Relaxed structures from a DFT study of C on Ge's site at the Lomer edge dislocation in Ge (Fd-3m)

They can include metastable forms and reference structures, such as a clean host or a free molecule. Learned potentials proposed many of the starting structures, and made any amorphous part.

The defect in the dipole's cell (CGe559, charge +2, net moment 0.8 μB), relaxed in r2SCAN:
560
Lattice="19.962 -20.1924 -2.0262 19.9653 20.1924 1.9898 0 0 16.0607" pbc="T T T"
Ge 30.412 -4.634 -0.313
Ge 32.583 -6.188 -0.123
Ge 34.81 -4.902 -0.079
Ge 27.93 -0.673 -0.08
Ge 20.068 -18.032 -0.018
Ge 22.166 -16.59 -0.023
Ge 18.189 -16.538 -0.016
Ge 20.499 -12.274 -0.022
Ge 24.502 -12.274 -0.023
Ge 16.599 -12.213 -0.018
Ge 12.659 -12.095 -0.015
Ge 14.666 -10.773 -0.017
Ge 18.569 -10.795 -0.02
Ge 22.501 -10.822 -0.023
Ge 26.562 -10.849 -0.022
Ge 8.641 -6.782 -0.006
Ge 12.635 -6.781 -0.013
Ge 16.511 -6.616 -0.018
Ge 20.379 -6.493 -0.023
Ge 24.389 -6.466 -0.02
Ge 28.501 -6.313 -0.042
Ge 10.638 -5.484 -0.009
Ge 6.774 -5.273 -0.006
Ge 14.504 -5.272 -0.012
Ge 18.347 -5.057 -0.02
Ge 22.317 -5.034 -0.022
Ge 26.351 -4.98 -0.025
Ge 9.4 -1.317 -0.011
Ge 11.892 -1.318 -0.007
Ge 5.652 -0.822 -0.002
Ge 15.643 -0.823 -0.016
Ge 1.629 -0.739 0.001
Ge 19.681 -0.748 -0.02
Ge 23.733 -0.698 -0.026
Ge 37.525 -0.67 -0.036
Ge 30.591 -3.204 1.855
Ge 32.994 -1.925 1.921
Ge 19.686 -19.441 1.985
Ge 22.347 -15.158 1.986
Ge 18.375 -15.128 1.991
Ge 20.406 -13.696 1.987
Ge 24.431 -13.737 1.985
Ge 16.526 -13.584 1.989
Ge 10.639 -9.438 1.998
Ge 14.661 -9.433 1.991
Ge 18.564 -9.401 1.987
Ge 22.497 -9.373 1.986
Ge 26.564 -9.339 1.98
Ge 30.604 -9.305 1.969
Ge 8.623 -8.115 2.001
Ge 12.656 -8.113 1.995
Ge 16.591 -7.987 1.991
Ge 20.489 -7.918 1.986
Ge 24.491 -7.924 1.987
Ge 28.569 -7.816 1.974
Ge 10.641 -4.181 1.998
Ge 6.87 -3.911 2.002
Ge 14.414 -3.911 1.994
Ge 18.161 -3.639 1.986
Ge 22.148 -3.597 1.983
Ge 26.264 -3.5 1.974
Ge 34.942 -3.479 1.959
Ge 8.87 -2.605 1.996
Ge 12.415 -2.607 2.002
Ge 5.194 -2.219 2.003
Ge 16.092 -2.219 1.994
Ge 20.046 -2.153 1.991
Ge 24.071 -2.113 1.985
Ge 37.146 -2.096 1.963
Ge 28.244 -1.98 1.99
Ge 8.285 1.973 2.001
Ge 13.01 1.973 1.996
Ge 4.123 2.114 2.005
Ge 17.177 2.111 1.992
Ge 21.202 2.15 1.987
Ge 25.182 2.181 1.962
Ge 36.098 2.235 1.976
Ge 28.849 2.556 1.954
Ge 32.399 2.593 1.971
Ge 10.645 3.249 1.999
Ge 6.314 3.5 2.001
Ge 14.98 3.499 1.997
Ge 19.097 3.599 1.995
Ge 23.104 3.615 1.985
Ge 26.855 3.879 1.974
Ge 34.397 3.904 1.976
Ge 30.612 4.151 1.967
Ge 8.621 7.837 1.999
Ge 12.664 7.843 1.996
Ge 16.74 7.931 1.996
Ge 20.753 7.914 1.992
Ge 24.656 7.968 1.986
Ge 28.59 8.095 1.982
Ge 10.638 9.354 1.995
Ge 14.672 9.364 1.994
Ge 18.745 9.373 1.994
Ge 22.684 9.391 1.99
Ge 26.583 9.416 1.987
Ge 30.607 9.419 1.979
Ge 24.729 13.578 1.99
Ge 20.85 13.704 1.995
Ge 16.805 13.764 1.99
Ge 22.892 15.136 1.99
Ge 18.911 15.171 1.988
Ge 30.605 -4.751 3.922
Ge 12.629 12.454 3.948
Ge 20.057 -18.037 3.996
Ge 18.173 -16.551 3.991
Ge 22.159 -16.593 3.99
Ge 20.502 -12.27 3.993
Ge 24.508 -12.267 3.991
Ge 16.597 -12.213 3.996
Ge 12.654 -12.102 4.001
Ge 14.662 -10.777 3.998
Ge 18.569 -10.795 3.994
Ge 22.504 -10.819 3.993
Ge 26.571 -10.838 3.99
Ge 8.641 -6.782 4.009
Ge 12.637 -6.781 4.002
Ge 16.517 -6.614 3.996
Ge 20.394 -6.489 3.991
Ge 24.425 -6.449 3.989
Ge 28.559 -6.295 3.977
Ge 32.651 -6.28 3.971
Ge 10.639 -5.484 4.006
Ge 6.774 -5.273 4.009
Ge 14.508 -5.273 4.003
Ge 18.356 -5.057 3.995
Ge 22.336 -5.03 3.992
Ge 26.396 -4.953 3.986
Ge 34.812 -4.935 3.973
Ge 9.396 -1.317 4.005
Ge 11.888 -1.317 4.008
Ge 5.644 -0.824 4.012
Ge 15.641 -0.822 3.999
Ge 1.614 -0.744 4.015
Ge 19.676 -0.747 3.996
Ge 23.724 -0.696 3.991
Ge 37.499 -0.688 3.978
Ge 27.831 -0.559 3.991
Ge 33.394 -0.558 3.969
Ge 7.87 0.556 4.008
Ge 13.417 0.556 4.004
Ge 3.767 0.695 4.01
Ge 17.523 0.694 4.002
Ge 21.57 0.746 3.999
Ge 25.612 0.814 3.994
Ge 35.621 0.831 3.974
Ge 29.375 1.302 3.984
Ge 31.869 1.314 3.985
Ge 10.647 4.786 4.006
Ge 6.445 4.963 4.009
Ge 14.847 4.965 4.003
Ge 18.907 5.035 4.001
Ge 22.896 5.04 3.991
Ge 26.746 5.245 3.983
Ge 34.483 5.266 3.982
Ge 30.607 5.458 3.976
Ge 8.597 6.319 4.008
Ge 12.692 6.323 4.004
Ge 16.817 6.463 4.004
Ge 20.858 6.483 3.999
Ge 24.737 6.593 3.993
Ge 28.612 6.76 3.988
Ge 32.604 6.762 3.98
Ge 18.74 10.829 4.001
Ge 22.681 10.787 3.999
Ge 26.581 10.756 3.996
Ge 14.651 10.901 3.979
Ge 24.654 12.205 3.996
Ge 16.741 12.293 3.993
Ge 20.754 12.274 4
Ge 19.102 16.604 3.998
Ge 23.088 16.554 4
Ge 21.208 18.044 3.993
Ge 19.686 -19.441 6.002
Ge 22.348 -15.157 5.997
Ge 18.373 -15.13 5.996
Ge 20.405 -13.698 5.994
Ge 24.433 -13.735 5.995
Ge 16.526 -13.584 6.001
Ge 10.64 -9.438 6.012
Ge 14.663 -9.433 6.004
Ge 18.568 -9.4 6.001
Ge 22.506 -9.366 5.997
Ge 26.577 -9.33 5.996
Ge 30.609 -9.314 5.994
Ge 8.623 -8.115 6.016
Ge 12.657 -8.113 6.01
Ge 16.593 -7.986 6.004
Ge 20.494 -7.917 5.999
Ge 24.503 -7.914 5.997
Ge 28.588 -7.804 5.995
Ge 10.641 -4.182 6.013
Ge 6.869 -3.911 6.017
Ge 14.414 -3.911 6.009
Ge 18.162 -3.639 6
Ge 22.15 -3.597 5.998
Ge 26.268 -3.494 5.996
Ge 34.948 -3.486 5.993
Ge 30.609 -3.233 5.994
Ge 8.869 -2.606 6.011
Ge 12.414 -2.607 6.016
Ge 5.192 -2.22 6.019
Ge 16.092 -2.219 6.008
Ge 20.047 -2.153 6.005
Ge 24.071 -2.111 6.001
Ge 37.144 -2.1 5.987
Ge 28.241 -1.972 5.997
Ge 32.98 -1.956 5.992
Ge 8.283 1.973 6.016
Ge 13.008 1.974 6.011
Ge 4.118 2.112 6.019
Ge 17.173 2.113 6.008
Ge 21.196 2.153 6.005
Ge 25.155 2.21 6
Ge 36.068 2.218 5.987
Ge 28.842 2.59 5.992
Ge 32.388 2.6 5.996
Ge 10.645 3.25 6.014
Ge 6.312 3.5 6.015
Ge 14.978 3.502 6.013
Ge 19.092 3.603 6.012
Ge 23.087 3.632 6.009
Ge 26.841 3.894 6
Ge 34.387 3.906 5.989
Ge 30.611 4.17 5.994
Ge 8.627 7.844 6.012
Ge 12.667 7.848 6.009
Ge 16.733 7.942 6.004
Ge 20.754 7.912 6.008
Ge 24.657 7.963 6.004
Ge 28.59 8.089 5.998
Ge 10.646 9.363 6.007
Ge 14.663 9.386 5.997
Ge 18.746 9.375 6.009
Ge 22.686 9.389 6.006
Ge 26.584 9.412 6.003
Ge 30.605 9.416 5.995
Ge 24.729 13.577 6.004
Ge 20.852 13.704 6.009
Ge 16.82 13.754 6.007
Ge 22.891 15.135 6.005
Ge 18.913 15.169 6.005
Ge 20.067 -18.032 8.008
Ge 22.165 -16.59 8.002
Ge 18.188 -16.539 7.999
Ge 20.5 -12.274 8.004
Ge 24.508 -12.268 8.002
Ge 16.599 -12.213 8.009
Ge 12.66 -12.095 8.017
Ge 14.666 -10.774 8.012
Ge 18.57 -10.795 8.007
Ge 22.503 -10.822 8.001
Ge 26.571 -10.839 8.002
Ge 8.642 -6.782 8.024
Ge 12.637 -6.781 8.016
Ge 16.517 -6.615 8.011
Ge 20.393 -6.49 8.005
Ge 24.425 -6.449 8.004
Ge 28.559 -6.295 8.013
Ge 32.651 -6.28 8.016
Ge 10.639 -5.484 8.021
Ge 6.774 -5.273 8.024
Ge 14.508 -5.273 8.017
Ge 18.356 -5.057 8.01
Ge 22.335 -5.031 8.007
Ge 26.396 -4.954 8.006
Ge 34.812 -4.934 8.011
Ge 9.396 -1.317 8.019
Ge 11.888 -1.317 8.023
Ge 5.644 -0.824 8.027
Ge 15.641 -0.823 8.014
Ge 1.614 -0.744 8.031
Ge 19.676 -0.747 8.01
Ge 23.724 -0.696 8.008
Ge 37.499 -0.688 8
Ge 27.831 -0.559 8.002
Ge 33.393 -0.557 8.014
Ge 7.87 0.556 8.023
Ge 13.417 0.556 8.019
Ge 3.767 0.695 8.025
Ge 17.522 0.694 8.016
Ge 21.57 0.745 8.014
Ge 25.611 0.814 8.01
Ge 35.621 0.832 7.999
Ge 29.375 1.302 8.001
Ge 31.868 1.314 8.006
Ge 10.648 4.79 8.021
Ge 6.447 4.965 8.022
Ge 14.846 4.968 8.019
Ge 18.901 5.042 8.017
Ge 22.894 5.041 8.021
Ge 26.745 5.245 8.014
Ge 34.482 5.265 7.998
Ge 30.607 5.458 8.012
Ge 8.6 6.325 8.021
Ge 12.694 6.329 8.02
Ge 16.809 6.476 8.02
Ge 20.856 6.485 8.02
Ge 24.736 6.593 8.016
Ge 28.611 6.76 8.009
Ge 32.604 6.762 8.001
Ge 18.743 10.828 8.018
Ge 22.682 10.787 8.014
Ge 26.582 10.756 8.009
Ge 14.671 10.876 8.019
Ge 24.654 12.205 8.01
Ge 16.745 12.29 8.018
Ge 20.755 12.275 8.016
Ge 12.66 12.399 8.02
Ge 19.1 16.6 8.017
Ge 23.085 16.553 8.015
Ge 21.204 18.042 8.01
Ge 30.605 -4.751 8.067
Ge 19.703 -19.435 10.013
Ge 22.348 -15.158 10.012
Ge 18.376 -15.129 10.014
Ge 20.406 -13.698 10.011
Ge 24.432 -13.738 10.008
Ge 16.529 -13.583 10.016
Ge 10.64 -9.436 10.027
Ge 14.663 -9.432 10.019
Ge 18.565 -9.402 10.015
Ge 22.496 -9.374 10.008
Ge 26.564 -9.34 10.012
Ge 30.603 -9.305 10.02
Ge 8.623 -8.114 10.031
Ge 12.657 -8.112 10.024
Ge 16.592 -7.986 10.019
Ge 20.489 -7.919 10.013
Ge 24.49 -7.925 10.006
Ge 28.568 -7.817 10.016
Ge 10.641 -4.182 10.028
Ge 6.87 -3.911 10.032
Ge 14.414 -3.911 10.023
Ge 18.161 -3.639 10.015
Ge 22.148 -3.597 10.012
Ge 26.264 -3.5 10.017
Ge 34.942 -3.479 10.027
Ge 8.87 -2.605 10.027
Ge 12.415 -2.607 10.03
Ge 5.194 -2.219 10.034
Ge 16.091 -2.219 10.023
Ge 20.046 -2.154 10.019
Ge 24.071 -2.114 10.016
Ge 37.146 -2.096 10.012
Ge 28.244 -1.979 10.004
Ge 8.285 1.974 10.03
Ge 13.01 1.974 10.025
Ge 4.123 2.114 10.032
Ge 17.176 2.112 10.023
Ge 21.2 2.152 10.019
Ge 25.181 2.181 10.038
Ge 36.097 2.234 10
Ge 28.849 2.556 10.03
Ge 32.399 2.593 10.021
Ge 10.646 3.251 10.027
Ge 6.315 3.501 10.028
Ge 14.98 3.501 10.027
Ge 19.095 3.602 10.024
Ge 23.103 3.616 10.031
Ge 26.854 3.878 10.025
Ge 34.396 3.903 10.002
Ge 30.612 4.152 10.021
Ge 8.626 7.844 10.031
Ge 12.666 7.848 10.031
Ge 16.732 7.943 10.033
Ge 20.751 7.916 10.026
Ge 24.655 7.968 10.021
Ge 28.589 8.095 10.014
Ge 10.646 9.362 10.034
Ge 14.662 9.386 10.041
Ge 18.743 9.377 10.028
Ge 22.683 9.392 10.023
Ge 26.583 9.416 10.018
Ge 30.607 9.418 10.01
Ge 24.729 13.578 10.019
Ge 20.852 13.704 10.025
Ge 16.819 13.755 10.03
Ge 22.891 15.135 10.021
Ge 18.912 15.169 10.026
Ge 30.591 -3.204 10.132
Ge 32.993 -1.925 10.061
Ge 20.069 -18.031 12.026
Ge 22.167 -16.59 12.02
Ge 18.187 -16.541 12.021
Ge 20.499 -12.274 12.021
Ge 24.502 -12.275 12.017
Ge 16.599 -12.214 12.026
Ge 12.661 -12.096 12.031
Ge 14.667 -10.773 12.027
Ge 18.568 -10.796 12.023
Ge 22.501 -10.822 12.018
Ge 26.562 -10.849 12.015
Ge 8.64 -6.782 12.039
Ge 12.635 -6.781 12.031
Ge 16.511 -6.615 12.026
Ge 20.379 -6.493 12.019
Ge 24.389 -6.467 12.011
Ge 28.501 -6.314 12.032
Ge 10.638 -5.483 12.036
Ge 6.773 -5.272 12.039
Ge 14.504 -5.272 12.032
Ge 18.347 -5.057 12.025
Ge 22.316 -5.035 12.02
Ge 26.35 -4.981 12.018
Ge 9.4 -1.317 12.034
Ge 11.891 -1.318 12.037
Ge 5.651 -0.822 12.041
Ge 15.643 -0.823 12.029
Ge 1.628 -0.739 12.044
Ge 19.68 -0.748 12.026
Ge 23.732 -0.698 12.024
Ge 37.525 -0.67 12.013
Ge 7.875 0.557 12.037
Ge 13.419 0.556 12.033
Ge 3.776 0.697 12.039
Ge 17.526 0.693 12.031
Ge 21.576 0.744 12.028
Ge 35.651 0.854 11.999
Ge 29.413 1.253 12.034
Ge 31.912 1.291 12.028
Ge 10.647 4.786 12.036
Ge 6.446 4.962 12.037
Ge 14.847 4.964 12.035
Ge 18.908 5.035 12.031
Ge 22.896 5.04 12.031
Ge 26.749 5.247 12.027
Ge 34.488 5.265 12.011
Ge 30.612 5.466 12.019
Ge 8.597 6.319 12.036
Ge 12.693 6.323 12.036
Ge 16.818 6.462 12.034
Ge 20.858 6.484 12.033
Ge 24.738 6.593 12.029
Ge 28.613 6.763 12.022
Ge 32.611 6.764 12.013
Ge 18.738 10.831 12.036
Ge 22.68 10.789 12.03
Ge 26.581 10.758 12.025
Ge 24.653 12.206 12.026
Ge 16.74 12.294 12.043
Ge 20.753 12.276 12.032
Ge 19.102 16.604 12.036
Ge 23.088 16.554 12.031
Ge 21.208 18.044 12.027
Ge 32.582 -6.188 12.11
Ge 34.809 -4.901 12.063
Ge 27.928 -0.672 12.073
Ge 33.481 -0.554 12.093
Ge 25.663 0.761 12.052
Ge 14.65 10.902 12.059
Ge 12.628 12.455 12.092
Ge 30.411 -4.633 12.301
Ge 19.703 -19.436 14.034
Ge 22.348 -15.158 14.029
Ge 18.376 -15.129 14.032
Ge 20.406 -13.698 14.029
Ge 24.431 -13.738 14.027
Ge 16.529 -13.583 14.035
Ge 10.639 -9.436 14.043
Ge 14.662 -9.432 14.035
Ge 18.563 -9.402 14.032
Ge 22.493 -9.374 14.028
Ge 26.548 -9.358 14.027
Ge 30.591 -9.314 14.025
Ge 8.623 -8.113 14.046
Ge 12.656 -8.112 14.04
Ge 16.59 -7.986 14.035
Ge 20.486 -7.919 14.03
Ge 24.485 -7.923 14.027
Ge 28.538 -7.835 14.025
Ge 10.645 -4.182 14.043
Ge 6.877 -3.911 14.048
Ge 14.414 -3.912 14.039
C 29.895 -3.685 14.025
Ge 18.157 -3.64 14.031
Ge 22.136 -3.605 14.028
Ge 26.212 -3.537 14.025
Ge 35.004 -3.377 14.023
Ge 8.875 -2.605 14.042
Ge 12.417 -2.606 14.046
Ge 28.365 -2.29 14.027
Ge 5.206 -2.218 14.049
Ge 16.09 -2.219 14.038
Ge 20.042 -2.156 14.035
Ge 24.054 -2.118 14.031
Ge 37.205 -2.089 14.018
Ge 32.942 -2.005 14.022
Ge 8.286 1.973 14.046
Ge 13.011 1.973 14.041
Ge 4.124 2.114 14.049
Ge 17.178 2.11 14.038
Ge 21.204 2.149 14.034
Ge 25.178 2.183 14.031
Ge 36.098 2.232 14.018
Ge 28.862 2.564 14.022
Ge 32.404 2.606 14.026
Ge 10.646 3.248 14.043
Ge 6.315 3.499 14.044
Ge 14.981 3.499 14.042
Ge 19.099 3.598 14.04
Ge 23.102 3.618 14.038
Ge 26.858 3.875 14.03
Ge 34.403 3.908 14.019
Ge 30.617 4.163 14.025
Ge 8.621 7.836 14.044
Ge 12.664 7.843 14.044
Ge 16.74 7.931 14.041
Ge 20.754 7.914 14.039
Ge 24.656 7.969 14.034
Ge 28.591 8.096 14.028
Ge 10.637 9.354 14.046
Ge 14.672 9.364 14.044
Ge 18.745 9.373 14.042
Ge 22.684 9.392 14.037
Ge 26.584 9.416 14.033
Ge 30.609 9.419 14.025
Ge 24.728 13.578 14.034
Ge 20.85 13.706 14.04
Ge 16.804 13.765 14.048
Ge 22.891 15.137 14.037
Ge 18.911 15.173 14.044
Ge 33.482 -0.554 15.952
Ge 13.419 0.556 16.049
Ge 17.526 0.693 16.047
Ge 21.577 0.743 16.044
Ge 25.665 0.761 16.013
Ge 35.651 0.855 16.035
Ge 29.414 1.253 16.011
Ge 31.913 1.291 16.024
Ge 14.848 4.963 16.049
Ge 18.908 5.034 16.046
Ge 22.896 5.04 16.042
Ge 26.749 5.247 16.031
Ge 34.488 5.265 16.029
Ge 30.612 5.466 16.03
Ge 16.818 6.461 16.049
Ge 20.858 6.483 16.047
Ge 24.738 6.593 16.04
Ge 28.613 6.763 16.036
Ge 32.611 6.765 16.028
Ge 18.741 10.829 16.048
Ge 22.681 10.79 16.044
Ge 26.581 10.759 16.04
Ge 14.672 10.868 16.049
Ge 24.653 12.206 16.041
Ge 16.743 12.288 16.048
Ge 20.753 12.275 16.046
Ge 19.141 16.61 16.048
Ge 23.105 16.554 16.046
Ge 21.234 18.047 16.041
Ge 7.875 0.557 16.054
Ge 3.776 0.697 16.056
Ge 10.646 4.785 16.051
Ge 6.445 4.962 16.053
Ge 8.595 6.318 16.052
Ge 12.692 6.321 16.05
Ge 12.657 12.386 16.05
